We ran r²SCAN+rVV10 on Pca21 ZrO2(100) on I4/mmm WSi2(001) (remark: carriers leaked into the film; this method missed its lab check) and found that its film k-value (static, out-of-plane) is 20.9.

When the P4/nmm LaOCl(001)/P6$_{3}$/mmc Ti(10$\bar{1}$0) interface is calculated with r²SCAN+rVV10 (remark: this method missed its lab check), the film k-value (static, out-of-plane) is 10.5.

We ran r²SCAN+rVV10 on the R$\bar{3}$c Al$_{2}$O$_{3}$(01$\bar{1}$2)/Im$\bar{3}$m W(100) interface (remark: this method missed its lab check) and found that its film k-value (static, out-of-plane) is 9.89.

When the P4$_{1}$2$_{1}$2 SiO$_{2}$(001)/Im$\bar{3}$m W(100) interface is calculated with r²SCAN+rVV10 (remark: this method missed its lab check), the film k-value (static, out-of-plane) is 3.86.

We ran r²SCAN+rVV10 on the C2/c Y$_{2}$SiO$_{5}$(20$\bar{1}$)/Fm$\bar{3}$m CoSi$_{2}$(111) interface (remark: this method missed its lab check) and found that its film k-value (static, out-of-plane) is 10.6.

When the Pm$\bar{3}$m BaZrO$_{3}$(110)/Fm$\bar{3}$m Cu(110) interface is calculated with r²SCAN+rVV10 (remark: it rests on a soft mode; this method missed its lab check), the film k-value (static, out-of-plane) is 48.8.

We ran r²SCAN+rVV10 on P4/nmm LaOCl(001) on P-6m2 WC(10-10) (remark: this method missed its lab check) and found that its film k-value (static, out-of-plane) is 10.5.

When the P4$_{1}$2$_{1}$2 SiO$_{2}$(001)/Fm$\bar{3}$m Cu(100) interface is calculated with r²SCAN+rVV10 (remark: this method missed its lab check), the film k-value (static, out-of-plane) is 3.86.

When the I$\bar{4}$2d SiO$_{2}$(001) (distorted by relaxation)/Fm$\bar{3}$m TaN(100) interface is calculated with r²SCAN+rVV10 (remark: this method missed its lab check), the film k-value (static, out-of-plane) is 4.14.

When the P4$_{2}$/mnm MgF$_{2}$(110)/Fm$\bar{3}$m CoSi$_{2}$(110) interface is calculated with r²SCAN+rVV10 (remark: this method missed its lab check), the film k-value (static, out-of-plane) is 5.39.

We ran r²SCAN+rVV10 on the Cmc2$_{1}$ Si$_{2}$N$_{2}$O(110)/P6$_{3}$/mmc Ru(0001) interface (remark: this method missed its lab check) and found that its film k-value (static, out-of-plane) is 5.93.

We ran r²SCAN+rVV10 on P21 HfZrO4(001) on Fm-3m TaN(100) (remark: carriers leaked into the film; this method missed its lab check) and found that its film k-value (static, out-of-plane) is 19.9.

We ran r²SCAN+rVV10 on Pm-3m BaZrO3(100) on Fm-3m Au(100) (remark: it rests on a soft mode; this method missed its lab check) and found that its film k-value (static, out-of-plane) is 49.3.

We ran r²SCAN+rVV10 on the P4/nmm LaOBr(001)/Fm$\bar{3}$m Ni(110) interface (remark: this method missed its lab check) and found that its film k-value (static, out-of-plane) is 11.1.

When the Fd$\bar{3}$m La$_{2}$Hf$_{2}$O$_{7}$(110)/P6$_{3}$/mmc Ti(0001) interface is calculated with r²SCAN+rVV10 (remark: this method missed its lab check), the film k-value (static, out-of-plane) is 25.2.

When the P6$_{3}$mc BeO(11$\bar{2}$0)/P$\bar{6}$m2 WN(10$\bar{1}$0) interface is calculated with r²SCAN+rVV10 (remark: this method missed its lab check), the film k-value (static, out-of-plane) is 6.70.